DFT results

A two-dimensional crystal of hexagonal GaTe in P6$_{3}$/mmc, No. 194 (layer count 2) was studied in r2SCAN+D3(BJ), where its ionization energy equals 5.1 eV. In experiments on GaTe (C2/m), the ionisation energy is 4.95 eV.
Within SevenNet-0 (machine-learned potential), F$_{\mathrm{O}}$ (4-fold site) in pyrochlore Ta$_{2}$Pb$_{2}$O$_{7}$ (1 of 28 replaced) is found to have a substitution energy of -1.4 eV.
The (11$\bar{2}$0) surface plane of AlAuTe$_{2}$ in P3m1, No. 156 (6.6 Å thin film) was studied in PET-OMat-S (machine-learned potential), where its surface energy equals 0.1 J/m².
Within optB88-vdW, W$_{2}$VNbS$_{7}$Se in Pm, No. 6 is found to have an energy of mixing from Nb2W2S7Se and V2W2S7Se in the Pm structure of 9.195 meV/atom.